formula & system & theory & remark & result \\
\hline
(101) surface of α-cristobalite SiO2 with 4.9 Q³ silanols per nm² & reaction O-SiH2Me* + H2O → O-SiHMe(OH)* + H2 (co-reactant's ligand exchange; following O-H* + SiH3Me → O-SiH2Me* + H2; the grafted Si is bonded to one O of the surface), 1.63 nm² cell & HSE06-D3(BJ)//r2SCAN+rVV10 & - & lowest unoccupied eigenvalue of the final-state slab (E_vac = 0, any gas-phase product removed) -1.24 eV \\
H/Ge(111) at a coverage of one H on every top-layer Ge atom & etch step (*Ge)GeH2Cl + HF(g) → *GeH + GeH2ClF(g) (HF breaking the last Ge-Ge back bond), 1.25 nm² cell & r2SCAN+rVV10 & its k-points omit Γ, so the gap may be too wide & lowest unoccupied orbital energy ε_LUMO of the slab relative to E_vac (post-step, any volatile product removed) -3.20 eV \\